Calculated properties

A defect pair of Mn incorporated on the Ga sublattice and F incorporated on the N sublattice (Mn_Ga–F_N) in wurtzite GaN (P63mc) (charge +2, spin 2, about Cs symmetry, nucleus: Ga with 4 N at 1.93 to 1.97 Å, 3.02 Å from the atom with the most spin, mean of 2 alike) was studied in PBEsol on HSE06 geometries (remark: the isotropic part lacks core polarization), where its isotropic ⁶⁹Ga hyperfine coupling a equals 15.7 MHz and its axial ⁶⁹Ga hyperfine coupling b (A∥ = a + 2b) equals 1.42 MHz.
Within PBEsol on HSE06 geometries, Fe on Ga's site next to Zn on Ga's site in β-Ga2O3 (C2/m) (charge +2, spin 3, on the Ga site with 4 O at a mean 1.84 Å and the Ga site with 6 O at a mean 2.00 Å, about C1 symmetry, nucleus: Ga with 4 O at 1.82 to 1.87 Å, 6.59 Å from the atom with the most spin) (remark: the ground state is unsure; not a gapped ground state in this method; the isotropic part lacks core polarization) is found to have an isotropic ⁶⁹Ga hyperfine coupling a of -10.7 MHz and an axial ⁶⁹Ga hyperfine coupling b (A∥ = a + 2b) of 0.26 MHz.